Crystal, Case, Functional, Remark, Most stable defect charge state with the Fermi energy at the amorphous InGaZn4O7 valence-band edge [e], Stable charge q with the Fermi energy at the amorphous InGaZn4O7 conduction-band edge [e]
interstitial C near the interface of amorphous Al2O3 on amorphous InGaZn4O7, "1.8 Å into the amorphous InGaZn4O7 from interface 1, bonded to 3 O at charge +4, bonded to 1 O + 2 Zn at charge 0", TASK, one site in one model; shallow levels aren't counted; its depth differs with its charge, 4, 2